Calculated properties

Within hybrid DFT (HSE06), Tl2SiO5 (space group Pnnm) is found to have a calculated VBM–CBM gap of 1.78 eV.
Within hybrid DFT (HSE06), AlVO4 (space group R-3) is found to have a calculated VBM–CBM gap of 4.53 eV.